DFT results

Calculations on the (010) surface of Pd2Cu3Ga8 (Cmmm) (18.4 Å thick) with r²SCAN yield a surface energy of 1.1 J/m².

With MS1, we obtain for a (110) surface slab of V5Cr3 (t ≈ 8 Å, outermost Cr atoms replaced with Ti) (remark: doubtful) a density of states within about 0.2 eV of the Fermi level of 1.283 states/eV per atom.

With HSE06, we obtain for the (100) surface of Ni2SeTe2 (P-1) (10.9 Å thick) a work function of 5.0 eV.

Calculations on a neutral Mg vacancy (V_Mg) in Mg3Hf3Zr (P6_3/m) (supercell size: 28 atoms, reference: pure elements) with PBEsol yield a formation energy of 1.8 eV.

Calculations on the (111) surface of NpH2 (Fm-3m) (14.8 Å thick) with rVV10 (remark: not the ground state) yield a work function of 3.4 eV.

Calculations on the (11-20) surface of HgZn3S3Se (R3m) (5.9 Å film) with PBEsol yield a surface energy of 0.4 J/m².

With HSE06, we obtain for the (11-20) surface of Cu2Sb3 (R-3c) (14.0 Å thick) a calculated band gap of 0.0 eV.

With HSE12s+SOC, we obtain for the (100) surface of InTeS (Cmcm) (7.8 Å thick) a calculated band gap of 0.0 eV.